{"compound": "4H-SiC", "space_group": "P63mc", "system": "H interstitial adjacent to a Si vacancy, 4H polytype, charge -2, spin 1/2, on the quasi-cubic site of Si, about C1 symmetry, nucleus: C with 3 Si at 1.78 to 1.79 Å, 3.39 Å from the atom with the most spin", "method": "DD-PBE0 on HSE06 geometries", "¹³C Fermi contact term a [MHz]": 15.8, "¹³C anisotropic hyperfine parameter b (A∥ = a + 2b) [MHz]": 6.87, "spin density integrated over the atom's Voronoi cell [electrons]": 0.071}